## orthorhombic ZnGeN2(010) surface, 6.5 Å thick layer
GGA-PBE results
electron affinity (EA): 4.41 eV

## orthorhombic BaCsI3 (space group Pnma, #62)
PET-MAD-S 1.6 (machine-learned potential) results
remark: doubtful: a label or description may not fit the structure that was computed
mean atomic volume: 50.3 A^3/atom